intermediate of the gas-phase ligand exchange Hf(N(CH3)2)3Cp + BH3 → HfH(N(CH3)2)2Cp + BH2N(CH3)2, singlet, with both the old and the new bonds | ωB97X-D3(BJ) | length of the Hf–N bond that is cleaved in the reaction: 2.32 Å | Mayer bond order of the Hf–N bond broken in the reaction: 0.46 | length of the B–H bond that is cleaved in the reaction: 1.25 Å | Mayer bond order of the B–H bond broken in the reaction: 0.75 | hafnium–hydrogen distance for the bond that the reaction forms: 2.22 Å | Mayer bond order of the new Hf–H bond made by the reaction: 0.20
product complex of the gas-phase protolysis Hf(N(CH3)2)3Cp + CH3OH → Hf(N(CH3)2)2(CH3O)Cp + HN(CH3)2, singlet | ωB97X-D3(BJ) | length of the Hf–N bond that is cleaved in the reaction: 2.58 Å | Mayer bond order of the Hf–N bond broken in the reaction: 0.23 | length of the H–O bond that is cleaved in the reaction: 2.38 Å | Mayer bond order of the H–O bond broken in the reaction: 0.00 | hafnium–oxygen distance for the bond that the reaction forms: 2.00 Å | Mayer bond order of the new Hf–O bond made by the reaction: 0.94